According to RPBE ΔSCF on r2SCAN+rVV10 geometries, a surface Cu atom (bonded to 8 Cu, and to N of the adsorbate; 0.2 Å above the adsorbate-free surface's top heavy atom; one of 3 alike) beside reacted Sn(NMe2)4 (split into C6H18N3Sn (on Cu) and C2H6N (on Cu)) on bare (100)-oriented copper surface (adsorbate coverage of 0.99 per nm²) (remark: its lab check passed, but had no case like this; other products may be lower) has a binding energy of the Cu 2p3/2 photoemission line (zero at the Fermi level, calibrated using one measured line) of 932.42 eV and a copper 2p3/2 core-electron binding energy shift (ΔCEBE) from the same level in the substrate of -0.39 eV. At the r2SCAN+rVV10 level, RuO4 on the clean TiN(111) surface, Ti-terminated (adsorbed without dissociation, 1.08/nm²) (remark: partly dissociated, with a bond stretched by over 18%; may include a change of the slab's magnetic state; the slab's magnetism is unchecked; the slab's magnetism is probably much exaggerated; at best metastable, as a reacted form is lower in r2SCAN+rVV10) shows a surface preparation energy (distortion to the adsorption geometry) of 0.43 eV, an adsorbate deformation energy of 7.95 eV, an adsorbate-surface interaction energy relative to the deformed fragments of -20.63 eV, a change in nonlocal dispersion energy on adsorption of -0.46 eV, a change in zero-point vibrational energy on adsorption of -0.03 eV and a highest adsorbate harmonic frequency of 934 cm^-1. According to HSE06, Ir on Zr's site in monoclinic ZrO2 in P21/c (charge +1, spin 1, about C1 symmetry, nucleus: O with 1 Ir at 1.98 Å and 2 Zr at 2.20 to 2.22 Å, 1.98 Å from the atom with the most spin) (remark: the ground state is unsure) has a ¹⁷O isotropic hyperfine coupling constant of -5.03 MHz, a ¹⁷O dipolar hyperfine coupling T (A∥ = a_iso + 2T) of -9.41 MHz, a ¹⁷O nuclear quadrupole coupling e²Qq/h of -6.70 MHz, an asymmetry parameter of the electric-field-gradient (EFG) tensor of 0.34, an atomic spin population (Voronoi partitioning) of 0.104 electrons and a site-projected net spin of s character (PAW sphere) of 0.002 electrons. According to r2SCAN, interstitial Co in amorphous Sc2O3 (q = +1, midgap Fermi level, mean over the most stable site in each supercell) (remark: not checked against measurements; a learned potential made the glass) has a solution energy referenced to bulk Co of 1.04 eV and an incorporation energy relative to an isolated Co atom of -3.59 eV. According to r2SCAN+rVV10, the ligand transfer F* + Ga(CH3)3 → CH3* + GaF(CH3)2, which hands CH3 to a top Zr atom (originally bonded to 6 F) on β-ZrF4(-111) surface (simulation cell with a 1.80 nm² cross-section parallel to the surface) (remark: not checked against measurements) has a ΔE_min of the bound states found relative to the separated reactants of -0.89 eV and a ΔE_reaction, most strongly bound state found to noninteracting products of 1.99 eV. At the r2SCAN+rVV10 level, the reaction Ge-Se + HF → Ge-F + H-Se of one molecule with one Ge-Se bond in amorphous GeSe2 (at one 2.37 Å bond picked as typical, with the attacked Ge bonded to 4 Se, and the leaving Se to 2 Ge at an angle of 98° to the bond) (remark: this method missed its lab check on reaction energies; a learned potential made the glass) shows a reaction energy ΔE referenced to the isolated molecule and the bare glass, negative if favorable of 0.15 eV. According to HSE06, a defect pair of magnesium on the aluminum site and zirconium on the aluminum site (Mg_Al–Zr_Al) in α-Al2O3 (charge +1, spin 1/2, about C1 symmetry, nucleus: Mg with 6 O at 1.89 to 2.37 Å, part of the defect, 2.37 Å from the atom with the most spin) has a CQ(²⁵Mg) of 10.8 MHz, an asymmetry parameter of the electric-field-gradient (EFG) tensor of 0.59, an atomic spin population (Voronoi partitioning) of 0.005 electrons, a site-projected net spin of s character (PAW sphere) of -0.001 electrons and an atomic d spin population ρd (PAW sphere) of 0.001 electrons. At the HSE06 level, a Si atom (bonded to 4 Si at 2.30 to 2.48 Å; 3.5 Å from the defect's centre; 2.6 Å into the Si from the interface) at an N dangling bond (backed by two Si) with added H (charge +2; 0.1 Å into the amorphous Si3N4 from the interface) in a stack of Si3N4/Si(001) interface (remark: one small model of the interface; includes a wider rearrangement of the stack) shows a q_Si (IAO, ground state) of -0.10 e. According to ωB97X-D3(BJ), the gas-phase reaction W(CH3)6 + HCl → W(CH3)5Cl + CH4 has a d(W-C) for the reacting bond of reactant 1 of 2.13 angstrom, a MBO(W–C) for the reacting bond in the first reactant of 1.09, a Hirshfeld charge of W in the first reactant of 0.64 e, a length of the hydrogen–chlorine bond that reacts in the second reactant of 1.28 angstrom and a Mayer bond order of the second reactant's reacting hydrogen–chlorine bond of 0.99. At the PBEsol on HSE06 geometries level, a defect pair of nitrogen on the arsenic site and tin on the gallium site (N_As–Sn_Ga) in zinc-blende AsGa in F-43m (charge 0, spin 1/2, about C3v symmetry, nucleus: Ga with 1 N at 2.03 Å and 3 As at 2.47 to 2.52 Å, 2.03 Å from the atom with the most spin, mean of 3 alike) (remark: a mean over unlike nuclei or directions) shows an atomic spin population (Voronoi partitioning) of 0.020 electrons. At the HSE06 level, an O vacancy near the interface of amorphous Y2O3 on amorphous SiO2 (5.6 Å into the amorphous SiO2 from interface 1, at a site bonded to 2 Si) (remark: one site in one model) shows a spin-only total magnetic moment of the supercell, charge state +1 of 1 μ_B, a minimum Si–Si distance across the vacancy (q = +1) of 3.76 angstrom and a maximum on-site spin moment from Hirshfeld partitioning, on Si, charge state +1 of 0.67 μ_B. At the optB88-vdW//rev-vdW-DF2 level, the reaction Ni(tmeda)Cl2* + Al* → Ni(tmeda)Cl* + AlCl* on Al-terminated NiAl(100) (tmeda: tetramethylethylenediamine) (remark: this method puts whole depositions too far uphill) shows a ΔEr (each adsorbed species calculated separately) of -0.02 eV. At the HSE06 level, Ta on Sn's site next to Zn on Sn's site in rutile SnO2 in P42/mnm (in its lowest form at each charge) (remark: not checked against measurements) shows an E(0/−) - E_VBM of 0.90 eV, a pressure coefficient of the (0/-1) transition level relative to the valence band maximum of -3 meV/GPa and a pressure coefficient of the depth of the (0/-1) charge transition level below the conduction band edge of 58 meV/GPa. According to transition-state theory on RPBE with PBEsol's prefactor, a single Sn atom adsorbed at the B step edge (triangular microfacet) of Ru(0001) (remark: the same calculation in r2SCAN+rVV10 missed its lab check on barriers) has a terrace diffusion hop rate per path at 25 °C of 2.4e+10 s⁻¹ and a terrace diffusion hop rate per path at 100 °C of 5.4e+10 s⁻¹. According to HSE06, Bi on Hf's site in HfZrO4 in P21 (an ordered alloy) (remark: spin-orbit coupling matters here, and is left out; the host's gap may be too narrow; this method missed its lab check) has an E(+/−) - E_VBM of 1.99 eV and an E_CBM - E(+/−) of 3.75 eV. At the HISS level, interstitial O in amorphous In-Ga-Zn oxide (In:Ga:Zn = 1:1:2) (at a site where it rests at charge 0 as a peroxide ion, with O bonded to Ga at 1.93 Å, Zn at 2.04 Å, and O bonded to Ga at 1.89 Å, Zn at 1.97 Å, Fermi level at the conduction band minimum, against ½O2) (remark: a learned potential made the glass; not checked against measurements, and a related check on crystals missed; one site in one model; includes a lasting rearrangement of the glass) shows a defect formation energy, q = 0 of 1.00 eV. According to r2SCAN, InN (space group P63mc) with 2.78% Si occupancy of the In sites (8.9×10²⁰ Si atoms per cm³) (periodically doped with neutral impurities, r2SCAN cell parameters from before doping, excluding SOC) (remark: not checked against measurements) has a host-core-aligned shift of the valence band maximum (VBM) with doping of -0.031 eV, a remaining spectral weight at the top of the valence band of 89 % and a Si contribution to the valence band maximum of 0.2 %. At the PBEsol on HSE06 geometries level, a defect pair of germanium on the gallium site and an interstitial fluorine atom (Ge_Ga–F_i) in hexagonal GaN (charge +1, spin 1/2, about C1 symmetry, nucleus: F with 1 Ga at 1.87 Å, part of the defect, 2.15 Å from the atom with the most spin) (remark: this charge is never the stable one) shows an atomic spin population (Voronoi partitioning) of 0.080 electrons. At the r2SCAN on HSE06 geometries level, a defect pair of scandium on the silicon site and a vacant carbon site (Sc_Si–Va_C) in 4H-CSi (4H polytype, charge 0, spin 1/2, on the hexagonal site of C and the quasi-cubic site of Si, about Cs symmetry, nucleus: C with 4 Si at 1.87 to 1.90 Å, 4.9 Å from the atom with the most spin, mean of 2 alike) (remark: in a test radical the isotropic part was over 25% off the all-electron value) shows a ¹³C Fermi contact term a of 22.3 MHz and a dipolar ¹³C hyperfine coupling constant T (A∥ = a_iso + 2T) of 2.93 MHz. At the rev-vdW-DF2 level, SiH2I2* dissociation to SiH2I* and I* on CH3CH(CH3)O-precovered (4.4 nm⁻²), Si-terminated C54-TiSi2(111) (1.36 nm² of surface per periodic cell) (remark: this method missed its lab check on clean surfaces' barriers; the layer has a lower arrangement that the search missed; the surface itself rearranges; counts from the reactant's rearranged layer; the top may be too high, as its layer is in a higher form than the reactant's; the search may have missed a lower arrangement of the layer; getting through the layer probably has a higher barrier; no saddle, and the path may rise further) shows a top of the proposed energy profile, with the gas-phase reactant as the zero of energy of 0.88 eV. According to r2SCAN on HSE06 geometries, a defect pair of bismuth at a substitutional site and an interstitial nitrogen atom (Bi_Si–N_i) in diamond cubic Si in Fd-3m (charge +1, spin 1/2, about Cs symmetry, nucleus: Bi with 4 Si at 2.64 to 2.77 Å, part of the defect, 3.38 Å from the atom with the most spin) (remark: sensitive to the k-mesh) has an atomic spin population (Voronoi partitioning) of 0.050 electrons. At the r2SCAN level, the F-43m phase of AlSb with Se-for-Sb substitution at 6.25% of the Sb positions (doping level 1.1×10²¹ cm⁻³) (non-SOC calculation, ordered array of charge-neutral dopants, undoped r2SCAN+rVV10 cell parameters) (remark: not checked against measurements; the sampled k-points may miss some valleys) shows a Fermi level referenced to the CBM in the charged, jellium-compensated undoped cell with as many conduction electrons of 0.276 eV. According to r2SCAN-D4/SMD//B3LYP-D4, OH⁻(aq) with N(CH3)4⁺(aq) cleaving the Si-Si bond of SiF-Si at a corner of a ten-atom silicon cluster capped with H modelling a (111) surface (with 3 extra water molecules treated explicitly, 1 mol L⁻¹ preassembled etchant, via an associative pathway) (remark: this method missed its lab check) has an activation free energy at 25 °C (largest rise from the reactants or any earlier minimum) of 42.5 kJ mol⁻¹ and a lg(k/s⁻¹) per bond from Eyring theory at 25 °C and c(preassociated etchant) = 1 mol/L of 5.3. According to rev-vdW-DF2, the reaction MoCp2Cl2* → MoCp2Cl* + Cl* on Mo(110) precovered with 9.1 NH per nm² (1.75 nm² cell) (remark: this method missed its lab check on clean surfaces' barriers; the layer has a lower arrangement that the search missed; the layer rearranges into a higher form than its reference, and a lower one may exist; any barrier to entering the layer is left out) has a TS energy vs. gas-phase reactant of -1.48 eV. At the rev-vdW-DF2 level, SiHCl3* scission to SiHCl2* + Cl* on Si-terminated IrSi (011) (axis convention b < a < c) precovered by 19.1 Ir nm⁻² (1.57 nm² of surface per periodic cell) (remark: the surface itself rearranges; the saddle is mainly another motion than the bond's breaking) shows a d(Cl–Si) at the transition state for the bond being cleaved of 2.06 angstrom, a magnitude of the imaginary frequency at the transition state in the rigid-slab approximation of 89 cm^-1, a total net Bader charge of the adsorbed species in the TS geometry of 0.08 e and a ZPVE correction to the forward barrier height of 0.00 eV. At the PBEsol ΔSCF on r2SCAN geometries level, a defect pair of zirconium on the scandium site and a vacant scandium site (Zr_Sc–Va_Sc) in cubic O3Sc2 (charge -2, on the Sc site with 6 O at 2.12 Å and the Sc site with 6 O at 2.08 to 2.16 Å, atom: Zr with 6 O at 1.98 to 2.21 Å, part of the defect) (remark: such values missed their lab check, which had only other elements) shows a Zr 3d BE shift referenced to the zirconium-on-scandium defect with charge +1 of -0.92 eV. According to HISS, an O vacancy near the interface of amorphous Al2O3 on bixbyite In2O3(001) (2.5 Å into the bixbyite In2O3 from interface 2, at a site bonded to 4 In, Fermi level at the VBM of bixbyite In2O3, against O2 molecules) (remark: one site in one model; not checked against measurements) has a formation energy (q = +2) of -2.23 eV, a formation energy (q = +1) of 1.19 eV and a formation energy (q = 0) of 4.65 eV. According to HSE06, N on O's site in a stack of amorphous HfO2 between Ru(0001) electrodes (N = 10.5×10¹³ cm⁻², a-HfO2 site coordinated to 3 Hf, 4.9 Å from the electrode's outermost plane at interface 1) (remark: one site in one model; run without spin) has a charge state q(EF = EF,electrode) of -1 e, a Bader electron transfer from the defect to the electrode of -0.40, a shortest bond length of the N atom, to Hf of 1.990 angstrom and an atoms-in-molecules (AIM) net charge on the nitrogen atom of -1.73 e. At the HSE06 level, Ga on Mg's site next to Ti on Mg's site in MgO in Fm-3m (charge -1, spin 1, about C2v symmetry, nucleus: O with 5 Mg at 2.03 to 2.11 Å and 1 Ti at 2.20 Å, 2.2 Å from the atom with the most spin, mean of 2 alike) shows an oxygen-17 hyperfine interaction tensor eigenvalue closest to zero of -0.79 MHz, an intermediate-magnitude principal value of the ¹⁷O hyperfine tensor of -1.67 MHz, a largest-magnitude principal value of the ¹⁷O hyperfine tensor of 4.39 MHz and a core-polarization contribution to the ¹⁷O isotropic hyperfine coupling constant of 1.76 MHz. According to ωB97X-D3(BJ), gaseous PMe2(NiPr2) (name: (diisopropylamino)dimethylphosphine) has a net Hirshfeld charge on the P atom of 0.14 e, a Hirshfeld group charge of each methyl ligand of -0.04 e and a Hirshfeld charge of the NiPr₂ ligand of -0.06 e. According to rev-vdW-DF2 with spin-orbit coupling, Ga2SSe (GaSe structure) bilayer, AbbA BaaB, layers ordered Se-Ga-Ga-S then S-Ga-Ga-Se going up (stacking sequence read from the bottom up, capital letters denote anions) (remark: not checked against measurements) has a valence band maximum with respect to the top-side vacuum level, at 0.14 of the Γ→K distance of -5.774 eV, a share of the VBM partial charge density in layer 1 from the bottom of 50 %, a share of the VBM partial charge density in layer 2 from the bottom of 50 %, a conduction band minimum at Γ relative to the top vacuum level of -4.095 eV, a proportion of the conduction-band-edge state localised in layer 1 from the bottom of 50 % and a proportion of the conduction-band-edge state localised in layer 2 from the bottom of 50 %. At the r2SCAN-D4/SMD//B3LYP-D4 level, the reaction Ti(OH)3-OTi(OH)3 + CH3COOH (aq, Ti-O cleavage, TiO2 cluster model) (3 additional explicit water molecules, 1 M etchant, pathway in which the metal first binds the incoming group) (remark: this method missed its lab check; rough, as its top isn't a saddle; B3LYP-D4 and ωB97M-V disagree, so the saddle may be misplaced; the metal has fewer neighbors than in many solids, so may react far more easily than its film; the metal may hold too few waters; ωB97M-V's barriers on metals are below measured ones; forms with a further bridge, which can be much lower, were left out) shows a free energy of activation ΔG_act (25 °C, max. rise from reactants or any prior minimum, even off-path) of 50.9 kJ mol⁻¹ and a log10 of the Eyring rate constant per bond (s⁻¹) at 25 °C and 1 M etchant of 3.9.